First-principles data

Formula & Space group & Method & Result \\
\hline
ScNiIrSi₂ & I-4m2 & DFT (r2SCAN) & Sc 3d PDOS at EF (states/eV/Sc atom) 0.74; Ni 3d PDOS at EF (states/eV/Ni atom) 0.41; Ir 5d PDOS at EF (states/eV/Ir atom) 0.44; Si 3p PDOS at EF (states/eV/Si atom) 0.22 \\
Na₅LiCl₆ & C2/m & DFT (r2SCAN) & energy above the ground-state hull 10 meV/atom; E_coh 3.31 eV atom⁻¹; mass density 2.18 g/cm³ \\